Calculations on TiAlMoNi in Cmm2 with DFT-r2SCAN yield an average distance d<sub>avg</sub> from Al to the 14 nearest atoms of 2.808 Å.